Simulation summary

r2SCAN+rVV10 gives SrCaZnSb2 [Cmc21] a m$_e$*[100] of 0.13 m₀, an electron mass parallel to the c-axis of 0.67 m₀ and an effective electron mass in the b direction of 0.91 m₀.